With DFT-PBEsol, we obtain for CsRbAs2F8 (C2) a mean atomic volume of 20.1 Å³ per atom. With hybrid DFT (HSE06), we obtain for Al5PtRu4 (P4/mmm, #123) a mean atomic volume of 13.3 Å³ per atom. Calculations on FeMoV2 (Fm-3m, #225) with MACE-MPA-0 (machine-learned potential) yield a mean atomic volume of 13.2 Å³ per atom. With DFT (r2SCAN), we obtain for MgSb2 (Pna21) a mean atomic volume of 36.1 Å³ per atom. With DFT (r2SCAN), we obtain for NaRbPH (P3m1, #156) a mean atomic volume of 24.9 Å³ per atom. With MACE-MPA-0 (machine-learned potential), we obtain for CdMg3O4 (P-4m2) a mean atomic volume of 13.3 Å³ per atom. Calculations on In4Sb3Bi (P-43m, #215) with DFT-PBEsol yield a mean atomic volume of 35.5 Å³ per atom. Calculations on PdPt3Ag4 (C222) with HISS yield a mean atomic volume of 16.2 Å³ per atom.